DFT results

isolated system of one neutral calcium atom and one neutral barium atom, lowest potential curve found, separated-atom asymptote set to zero | scalar-relativistic r²SCAN (remark: not checked against measurements) | interaction energy (0.25 Å apart): 11262.5 eV | interaction energy (0.3 Å apart): 7251.4 eV | interaction energy (0.35 Å apart): 4896.7 eV | interaction energy (0.4 Å apart): 3452.4 eV | interaction energy (0.45 Å apart): 2520.0 eV | interaction energy (0.5 Å apart): 1874.3 eV
isolated system of one neutral sulfur atom and one neutral platinum atom, lowest potential curve found, separated-atom asymptote set to zero | scalar-relativistic ωB97M-V (remark: not checked against measurements) | interaction energy (0.3 Å apart): 7316.3 eV | interaction energy (0.35 Å apart): 4910.4 eV | interaction energy (0.4 Å apart): 3405.4 eV | interaction energy (0.45 Å apart): 2407.7 eV | interaction energy (0.5 Å apart): 1736.5 eV | interaction energy (0.6 Å apart): 962.8 eV
an isolated pair of neutral Ne and Sr atoms, lowest electronic state found, relative to the separate atoms | scalar-relativistic CCSD(T) (remark: not checked against measurements) | interaction energy (1.1 Å apart): 47.37 eV | interaction energy (1.2 Å apart): 32.90 eV | interaction energy (1.3 Å apart): 22.80 eV | interaction energy (1.4 Å apart): 15.67 eV | interaction energy (1.5 Å apart): 10.67 eV | interaction energy (1.6 Å apart): 7.228 eV
an isolated pair of neutral Xe and Ta atoms, lowest electronic state found, relative to the separate atoms | scalar-relativistic LDA (remark: not checked against measurements; lacks spin-orbit coupling, which matters here) | interaction energy (3.25 Å apart): -0.196 eV | interaction energy (3.5 Å apart): -0.173 eV
isolated system of one neutral sulfur atom and one neutral tungsten atom, lowest potential curve found, separated-atom asymptote set to zero | scalar-relativistic MP2 (remark: not checked against measurements; lacks spin-orbit coupling, which matters here; less sure, as one determinant describes the pair poorly) | interaction energy (1.8 Å apart): -3.208 eV | interaction energy (2 Å apart): -4.443 eV
isolated system of one neutral gallium atom and one neutral cadmium atom, lowest potential curve found, separated-atom asymptote set to zero | scalar-relativistic LDA (remark: not checked against measurements) | interaction energy (1.3 Å apart): 42.19 eV | interaction energy (1.4 Å apart): 26.99 eV | interaction energy (1.5 Å apart): 17.29 eV | interaction energy (1.6 Å apart): 11.02 eV | interaction energy (1.8 Å apart): 4.232 eV | interaction energy (2 Å apart): 1.263 eV
isolated system of one neutral gallium atom and one neutral hafnium atom, lowest potential curve found, separated-atom asymptote set to zero | scalar-relativistic ωB97M-V (remark: not checked against measurements; lacks spin-orbit coupling, which matters here) | interaction energy (1.6 Å apart): 12.35 eV | interaction energy (1.8 Å apart): 5.012 eV | interaction energy (2 Å apart): 1.389 eV | interaction energy (2.2 Å apart): -0.403 eV | interaction energy (2.4 Å apart): -1.230 eV
isolated system of one neutral chromium atom and one neutral mercury atom, lowest potential curve found, separated-atom asymptote set to zero | scalar-relativistic LDA (remark: not checked against measurements) | interaction energy (0.3 Å apart): 10578.6 eV | interaction energy (0.35 Å apart): 7035.5 eV | interaction energy (0.4 Å apart): 4790.1 eV | interaction energy (0.45 Å apart): 3370.3 eV | interaction energy (0.5 Å apart): 2440.5 eV | interaction energy (0.6 Å apart): 1338.1 eV
isolated system of one neutral nitrogen atom and one neutral chlorine atom, lowest potential curve found, separated-atom asymptote set to zero | scalar-relativistic CCSD(T) (remark: not checked against measurements) | interaction energy (1.4 Å apart): -1.762 eV
isolated system of one neutral chromium atom and one neutral tin atom, lowest potential curve found, separated-atom asymptote set to zero | scalar-relativistic CCSD(T) (remark: not checked against measurements) | interaction energy (1.4 Å apart): 30.47 eV | interaction energy (1.5 Å apart): 19.72 eV | interaction energy (1.6 Å apart): 12.62 eV | interaction energy (1.8 Å apart): 4.770 eV | interaction energy (2 Å apart): 1.304 eV | interaction energy (2.2 Å apart): -0.267 eV
isolated system of one neutral silicon atom and one neutral lutetium atom, lowest potential curve found, separated-atom asymptote set to zero | scalar-relativistic PBE0 (remark: not checked against measurements) | interaction energy (0.6 Å apart): 771.6 eV | interaction energy (0.7 Å apart): 451.4 eV | interaction energy (0.8 Å apart): 281.6 eV | interaction energy (0.9 Å apart): 181.5 eV | interaction energy (1 Å apart): 117.1 eV | interaction energy (1.1 Å apart): 75.24 eV
isolated system of one neutral hafnium atom and one neutral iridium atom, lowest potential curve found, separated-atom asymptote set to zero | scalar-relativistic r²SCAN (remark: not checked against measurements) | interaction energy (0.45 Å apart): 7333.1 eV | interaction energy (0.5 Å apart): 5154.0 eV | interaction energy (0.6 Å apart): 2602.8 eV | interaction energy (0.7 Å apart): 1405.5 eV | interaction energy (0.8 Å apart): 793.3 eV | interaction energy (0.9 Å apart): 458.9 eV